Calculated properties

NaAcSbH in P-6m2, +2% uniaxial strain along [0001] by DSH+SOC → theoretical minimum direct band gap 1.471 eV
monoclinic InYGe2O7 in C2, #5, under biaxial strain of +2% in the (001) plane by r2SCAN → theoretical minimum direct band gap 3.472 eV
hexagonal ordered Mg0.75Zn0.25O in P-6m2, #187, P = 6 GPa by r2SCAN → theoretical minimum direct band gap 3.439 eV
Cu4Zn2Si2Se5S3 in P1, +2.25% shear strain between [001] and [100] by evGW0@PBEsol → theoretical minimum direct band gap 1.801 eV
PdSeO4 in C2/c, on the lattice of PdSO4 by PBEsol → theoretical minimum direct band gap 1.556 eV
monoclinic Na5H4F in C2/m, #12 by r2SCAN → theoretical minimum direct band gap 5.131 eV
rhombohedral Pb2Sb2STe4 in R3m, #160 by HSE06 → theoretical minimum direct band gap 0.427 eV
rhombohedral ZnCd5SSe5 in R3, #146, biaxially strained by +1% in the (0001) plane, cell otherwise fixed by HSE06 → theoretical minimum direct band gap 1.715 eV, energy relative to the unstrained structure 2.056 meV atom⁻¹, average in-plane normal stress (+ tensile, − compressive) 1.180 GPa